Computed values

HSE03 predicts that Sc4AlN5 [Immm] (+3% biaxial strain in the (001) plane) has a calculated smallest valence-to-conduction band gap at the same k-point of 1.727 eV.
HSE06@PBE predicts that the lead gallium oxide PbGa2O4 [Ama2] has a calculated smallest valence-to-conduction band gap at the same k-point of 4.774 eV.
DFT-PBE gives a nanosheet of GaSbSe3 a calculated smallest valence-to-conduction band gap at the same k-point of 1.164 eV.
revPBE predicts that BiSbSe3 [Cc] (-1% (100) biaxial strain) has a calculated smallest valence-to-conduction band gap at the same k-point of 1.040 eV.